Calculated properties

GGA-PBEsol run on Sc2CuGa (No. 123) finished: volume = 17.4 A^3/atom